Simulation summary

Within GGA-PBEsol, ZnMnTe₂ in P-4m2 ((001) in-plane biaxial strain of +1.5%, no out-of-plane cell relaxation) (remark: doubtful) is found to have a directional harmonic mean hole mass ⟨1/m_h*⟩⁻¹ of 0.749 m0.

Within GGA-PBEsol, Ta2WMoC4 in Amm2 is found to have a near-Fermi-level density of states (DOS, window half-width ≈ 0.2 eV) of 0.617 states/eV per atom, an arithmetic mean of the Voigt and Reuss shear moduli of 200.1 GPa, a Young's modulus (Voigt–Reuss–Hill average) of 502.8 GPa, a VRH Poisson's ratio of 0.257, an aggregate compressional wave velocity V_P of 6.774 km/s and a transverse elastic wave velocity in the polycrystal of 3.876 km/s.

Within PBE+D3(BJ), Sn₃S₂Se₄ in P3m1 ([1-100] axis strained uniaxially by -0.75%) is found to have a computed band-gap energy of 0.52 eV.

Within GGA-PBEsol, Gd₂SeO in R-3m is found to have a maximum local spin moment of 6.741 μB.